Computed values

Crystal; Symmetry; Case; Functional; Remark; ΔE_RPA for N2 evolution [eV per molecule]
InAlN2; Pna2_1; reaction: release_N2; the RPA on a reaction (on r2SCAN's orbitals, with some energies from r2SCAN); from its rivals; 0.15